DFT results

| formula | space group | system | method | shortest Bi–Zn separation, defect charge +1 [Å] | off-center displacement of Bi (charge state +1) [Å] | shortest Bi–Zn separation, defect charge 0 [Å] | off-center displacement of Bi (charge state 0) [Å] | shortest Bi–Zn separation, defect charge -1 [Å] | off-center displacement of Bi (charge state -1) [Å] |
|---|---|---|---|---|---|---|---|---|---|
| MgZn7Se8 | F-43m | Bi on Se's site, an ordered alloy, on the 16e site with 4 Zn neighbours at a mean 2.47 Å | DFT (r2SCAN) | 2.63 | 0.05 | 2.61 | 0.06 | 2.56 | 0.01 |